Computed values

1. Li2PdH6 (Fm-3m): PET-OMAD-S (machine-learned potential) G_H 16.66 GPa, aggregate Young's modulus Y (VRH) 41.56 GPa, stiffness matrix element C11 48.97 GPa, stiffness matrix element C12 16.62 GPa, stiffness matrix element C44 16.99 GPa, ν_H 0.247
2. CuZn2GaTe4 (I-42m), (100) in-plane biaxial strain of +0.8%: optB88-vdW theoretical band-gap energy 0.4 eV
3. In2Ga3P3Se3 (Pmm2), lattice fixed to that of In2Ga3P3S3: hybrid DFT (HSE06) theoretical band-gap energy 1.5 eV
4. Mg2Zn4S2Te3Se (C2): DFT (r2SCAN) volume 26 Å3/atom
5. Zr4IrGa (I422): DFT-PBEsol stiffness matrix element C33 173.0 GPa, stiffness matrix element C44 51.26 GPa, intraband plasma frequency ω_p (isotropic average) 2.931 eV, intraband plasma energy for polarisation parallel to the basal plane 1.979 eV, ω_p ∥ c 4.236 eV, direction-averaged ρλ 18.03 10⁻¹⁶ Ω m²
6. Ag3Ga (Pm-3m): rSCAN theoretical band-gap energy 0.0 eV
7. Cu2HgSnSe3Te (Cm), -1.5% biaxial strain in the (010) plane, other dimensions held: PET-OMAD-S (machine-learned potential) (remark: without LO-TO splitting) highest Γ-point phonon frequency 226 cm^-1
8. WRh (P4/mmm): OFR2 density of states N(E) averaged over approximately E_F ± 0.2 eV 0.482 states/eV per atom, average Fermi velocity 7.310 10⁵ m/s
9. CrGeF6 (P-1), lattice fixed to that of CuGeF6: r²SCAN-L theoretical band-gap energy 0.7 eV
10. W2VMoC4 (R3m), lattice fixed to that of Ti2VMoC4: BEEF-vdW density of states N(E) averaged over approximately E_F ± 0.2 eV 0.565 states/eV per atom
11. TiRu2P2 (I4/mmm): DFT-PBEsol density of states N(E) averaged over approximately E_F ± 0.2 eV 0.525 states/eV per atom, G_H 72.64 GPa, aggregate Young's modulus Y (VRH) 196.9 GPa, stiffness matrix element C11 376.8 GPa, stiffness matrix element C12 148.5 GPa, stiffness matrix element C13 149.0 GPa
12. AlGaN2 (P-4m2), 2 + 2 superlattice: hybrid DFT (HSE06) theoretical band-gap energy 4.1 eV